Computed values

Compound; Functional; Remark; Result
I4/mmm SrO2(001)/Pa-3 FeS2(100); r2SCAN+rVV10 with HSE06 band edges; -; "band offset VBM(SrO2) − VBM(FeS2) 0.478 eV; band offset CBM(SrO2) − CBM(FeS2) 2.94 eV"
I4/mmm Y2BiO2(001)/P6_3mc MgTe(11-20) interface, coincidence cell 3; r2SCAN+rVV10 with HSE06 band edges; this method failed a lab check: a barrier's change between two metals on one substrate; "Schottky barrier Φn 1.36 eV; Schottky barrier Φp 1.76 eV"
Pnma Co2Si(101)/C2/m MgMoO4(110) interface; r2SCAN+rVV10 with HSE06 band edges; this method failed a lab check: a barrier's change between two metals on one substrate; "Schottky barrier Φn 1.37 eV; Schottky barrier Φp 3.75 eV"
R-3m MgCN2(11-20) on P63mc InN(10-10); r2SCAN+rVV10 with HSE06 band edges; -; "band offset VBM(MgCN2) − VBM(InN) -0.419 eV; band offset CBM(MgCN2) − CBM(InN) 3.92 eV"